Computed values

Q: What does rMS-RPBEl give for Al substituting for B in alpha-MoB2 (P6/mmm) (1 in 16)?
A: The density of states within about 0.4 eV of the Fermi level is 0.481 states/eV per atom.

Q: What does r2SCAN give for rhombohedral Ca2PtAl3 (R-3m)?
A: The lattice constant a is 5.515 Å and the lattice constant c is 13.46 Å.

Q: What does vdW-DF3-opt1 give for rhombohedral Sc3InS (R-3m)?
A: The density of states within about 0.4 eV of the Fermi level is 0.633 states/eV per atom.

Q: What does PBEsol give for tetragonal U2Pd2In (100) (P4/mbm) (d_slab = 11.2 Å)?
A: The net moment is 0.97 μB/atom.

Q: What does r2SCAN give for W substituting for Pt in PtMn (P4/mmm) (1 in 16)?
A: The net spin moment of the cell is 0.088 μB.

Task: estimate the MS1 result for cobalt replacing nickel in tetragonal NiHfP2 (P4/nmm) (1/8 substitution) (remark: doubtful: it includes the strain energy of another functional's geometry).
Answer: substitution energy -0.04 eV

Q: What does LDA give for rhombohedral InGaNAs (R3m)?
A: The calculated band gap is 0.00 eV.

Q: What does r²SCAN+SOC give for orthorhombic Au5Ag7 (Pmm2)?
A: The density of states within about 0.4 eV of the Fermi level is 0.263 states/eV per atom.

Q: What does HSE06 give for monoclinic Nb5PdSe8 (Pm) (middle dopant pair)?
A: The density of states within about 0.4 eV of the Fermi level is 0.294 states/eV per atom.

Task: estimate the HSE06 result for orthorhombic Ru2AlP (100) (Cmcm) (d_slab = 6.1 Å).
Answer: calculated band gap 0.00 eV

Task: estimate the optB88-vdW result for trigonal Hf3NbAl2C2 (11-20) (P3m1) (d_slab = 8.0 Å) (remark: doubtful: it includes the strain energy of another functional's geometry).
Answer: surface energy 2.55 J/m2

Q: What does HISS give for monoclinic Y2Fe2CSi2 (C2/m)?
A: The volume is 14.9 Å³/atom.

Task: estimate the PBEsol result for orthorhombic Rh4Pd (001) (Immm) (d_slab = 13.5 Å).
Answer: density of states within about 0.2 eV of the Fermi level 1.649 states/eV per atom

Task: estimate the r2SCAN result for the (010) surface of Pd5Au (Cmmm) (11.7 Å film).
Answer: work function 5.06 eV

Task: estimate the HISS result for a two-dimensional (2D) nanosheet of monoclinic In8TeS2Se5 (Pm) (layer count 2) (remark: doubtful).
Answer: ionization energy 6.27 eV

Q: What does AM05 give for lead replacing yttrium in cubic YB6 (Pm-3m) (1/8 substitution) (remark: doubtful: it includes the strain energy of another functional's geometry)?
A: The substitution energy is 4.08 eV.

Q: What does r2SCAN give for orthorhombic SrCaMgAsSb (Cmc2_1)?
A: The mean electron mass is 0.32 m_e.

Task: estimate the vdW-DF-cx result for germanium replacing arsenic in monoclinic Co2AsO4Cl (P2_1/m) (1/4 substitution).
Answer: calculated gap between filled and empty levels 0.000 eV

Task: estimate the PBEsol result for trigonal SrMg2F6 (P-31m).
Answer: density 3.394 g/cm³, mean distance to the nearest neighbour 2.037 Å, lattice constant a 5.236 Å, lattice constant c 5.156 Å and mean distance from Mg to its 6 nearest neighbours 1.987 Å

Q: What does rSCAN give for orthorhombic HfRhSi (Pnma)?
A: The density of states within about 0.4 eV of the Fermi level is 0.582 states/eV per atom.

Q: What does HSE06 give for Si substituting for V (12-fold site) in V5Se4 (I4/m) (10% Si)?
A: The density of states within about 0.4 eV of the Fermi level is 0.210 states/eV per atom.

Task: estimate the revPBE0 result for a neutral bromine vacancy defect (next to 1 Cd and 2 Sn) in monoclinic Cd2SnBr6 (C2/m) (periodic cell with 36 atoms).
Answer: calculated gap between filled and empty levels 1.640 eV, net spin moment of the cell 1 μB and largest spin moment on one atom 0.141 μB

Task: estimate the PBEsol result for germanium replacing phosphorus (site 3 of 3) in orthorhombic In7P6As (Imm2) (1/12 substitution).
Answer: substitution energy 1.36 eV

Q: What does PBEsol+U give for hexagonal AmCl3 (P6_3/m)?
A: The largest spin moment on one atom is 6.125 μB.